First-principles data

CH3CH2O/Ru(0001) with 1.9 EtCp nm⁻² preadsorbed, 1.59 nm² cell; rev-vdW-DF2; total net Bader charge summed over the adsorbate atoms: -0.53 e; work function shift upon adsorption: -0.22 eV; top harmonic vibrational frequency of the adsorbed species: 2999 cm⁻¹
F adatom on Mo(110) already carrying 7.1 C atoms/nm², 1.12 nm² cell; rev-vdW-DF2 (remark: the surface itself rearranges; the layer has a lower arrangement that the search missed; the search may have missed a lower arrangement of the layer; may include a further rebuilding of the surface); total net Bader charge summed over the adsorbate atoms: -0.59 e; work function shift upon adsorption: 0.60 eV; top harmonic vibrational frequency of the adsorbed species: 593 cm⁻¹